DFT results

formula, case, functional, remark, lower bound on the base-10 logarithm of the uptake rate on Ru(0001) relative to SiOCH at 250 °C, lower bound on the base-10 logarithm of the uptake rate on Ru(0001) relative to SiOCH at 350 °C, upper limit of log10 of the uptake rate on Ru(0001) over that on SiOCH at 250 °C, upper limit of log10 of the uptake rate on Ru(0001) over that on SiOCH at 350 °C
"bare Ru(0001) versus methylated amorphous SiO2 (a model of SiOCH), with 2.8 Si-CH3 and 1.4 OH per nm²", "initial uptake of tricarbonyl(trimethylenemethane)ruthenium after the inhibitor acetylacetone (enol) (100 Pa; a layer with a one-molecule gap in each cell wherever it stays), precursor at 10 Pa", transition-state theory on rev-vdW-DF2//r2SCAN+rVV10 (no better than guessing on published processes), "this method missed its lab check on sticking probabilities; first steps on ideal surfaces, not a film's selectivity; one patch of a glass that a learned potential made; the limits are for a further step that takes 1 s or no time; the slab may have a lower form; this approach missed its lab check on selectivity; uptake on Ru(0001) is rough; uptake on SiOCH may be too low", 8.0, 6.7, 10.4, 10.8